* amorphous SrTiO3 network, reaction Sr-O + HCl → Sr-Cl + H-O of one molecule with one Sr-O bond, at one 2.48 Å bond picked as typical, with the attacked Sr bonded to 6 O, and the leaving O to 1 Ti and 3 Sr at angles of 99°, 110° and 149° to the bond: r2SCAN+rVV10 (remark: a learned potential made the glass; other bonds change too; the molecule falls apart with no barrier; the attacked bond doesn't fully break) change in zero-point energy on reaction (from the free molecule and the empty glass) 0.15 eV
* (101) surface of α-cristobalite SiO2 with 4.9 Q³ silanols per nm², reaction In-O-H* + SiH3(NiPr2) → In-O-SiH3* + HNiPr2 (next cycle's ligand exchange; following O-H* + InMe3 → O-InMe2* + CH4 and then O-InMe2* + H2O → O-InMe(OH)* + CH4 and then O-InMe(OH)* + H2O → O-In(OH)2* + CH4; the grafted In is bonded to one O and one OH of the surface), 1.63 nm² cell: r2SCAN+rVV10 (remark: other bonds change too; the starting surface has a lower form) zero-point energy correction to the reaction energy (separated reactants to separated products) 0.03 eV